Crystal, Symmetry, Functional, Remark, Magnetization M [μB/atom]
CMgN2, I-42d, r²SCAN+rVV10, -, 0.00
MnPd5, Cmmm, DFT (r2SCAN), the magnetic order is undecided, 0.92
B2P4W, P6_3/mmc, hybrid DFT (HSE06), -, 0.00
BeTe2Zn, I-42d, HSEsol, -, 0.00
BrCaCl4NaSn, P2_1/c, r²SCAN+rVV10, -, 0.00
FO4Ti3, Cmcm, DFT (PBEsol), the magnetic order is undecided, 0.00
HoRh3B2, P6/mmm, DFT (r2SCAN), 4f moments left out, 0.00
B2S3, Cc, DFT (r2SCAN), -, 0.00
As2O8Te, P2_1/c, r²SCAN+rVV10, -, 0.00
CNZr2, Fd-3m, DFT (PBEsol), -, 0.00
ordered LiMg0.5Hg0.375Cd0.125P, P-4, DFT (r2SCAN), -, 0.00
As2GeMg, Pna2_1, hybrid DFT (HSE06), -, 0.00
La3Ga5HfO14, P321, DFT (r2SCAN), -, 0.00
SnGe4S6, F-43m, DFT (r2SCAN), -, 0.00
Se2TiTl, P6_3/mmc, DFT (PBEsol), -, 0.00
ScZrSb, I4/mmm, r²SCAN+rVV10, -, 0.00
B4C3ScZr4, P-3m1, DFT (PBEsol), -, 0.00
O2SnV, R-3m, DFT (r2SCAN), the magnetic order is undecided, 0.00
IrLi2, P6/mmm, DFT (r2SCAN), -, 0.00
HfTaNb2C3N, P4/mmm, DFT (r2SCAN), -, 0.00
rock-salt GeS, Fm-3m, DFT (r2SCAN), -, 0.00
Al2O5Rb4, P2_1/c, DFT (r2SCAN), -, 0.00
cubic perovskite BiKO3, -, DFT (r2SCAN), -, 0.00
AlZr3N2, P63/mmc, DFT (r2SCAN), -, 0.00
CuO3Pd, P-1, r²SCAN+U, -, 0.00
BiTaOF6, Aem2, r²SCANh, -, 0.00
Fe8Co7Ni, P4/mmm, DFT (r2SCAN), -, 2.35
Fe2O9Tb4, P2_1/c, DFT (r2SCAN), 4f moments left out, 0.00
BiNb4O12Rb, R3, DFT (r2SCAN), -, 0.00
Mo2N2Ti, R-3m, vdW-DF-cx, -, 0.00
ordered BeGe0.5Si0.5N2, I-42m, DFT (r2SCAN), -, 0.00
PtW, Pmma, DFT (r2SCAN), -, 0.00